Calculations on the neutral V_S defect in monoclinic RbAg2PS2Se2 (C2) (32-atom cell, μ_i = μ_i(pure element)) with hybrid DFT (HSE06) (remark: doubtful: it includes the strain energy of another functional's geometry) yield a defect formation energy of 1.13 eV.
With mBEEF, we obtain for the neutral Mg_i defect in monoclinic Mg5In2Ga (C2/m) (32-atom cell, μ_i = μ_i(pure element)) (remark: doubtful: it includes the strain energy of another functional's geometry) a defect formation energy of 0.85 eV.
Calculations on the neutral H_i defect in monoclinic ordered AlP0.875As0.125 (Pm) (32-atom cell, μ_i = μ_i(pure element)) with DFT (r2SCAN) (remark: doubtful) yield a defect formation energy of 2.14 eV.
With MACE-MPA-0 (machine-learned potential), we obtain for a neutral As vacancy (site 2 of 2) in HfAs (R3m) (28-atom cell, Hf-rich) a defect formation energy of 1.05 eV.
With DFT (r2SCAN), we obtain for the neutral H_i defect in stillwellite-type SrBPO5 (24-atom cell, μ_i = μ_i(pure element)) a defect formation energy of 2.85 eV.
With hybrid DFT (HSE06), we obtain for the neutral Mo_Sn defect (9-fold site) in tetragonal MoSn5 (I4/mcm) (Mo-rich environment, 24 atoms per supercell) (remark: doubtful: it includes the strain energy of another functional's geometry) a defect formation energy of 2.41 eV.
Calculations on a neutral Sn vacancy in AgSn2 (I4/mmm) (27-atom cell, Ag-rich) with DFT (r2SCAN) yield a defect formation energy of 0.37 eV.
Calculations on the neutral V_Ag defect in tetragonal AuAg2In (I4/mmm) (36-atom cell, μ_i = μ_i(pure element)) with DFT (r2SCAN) yield a defect formation energy of 0.40 eV.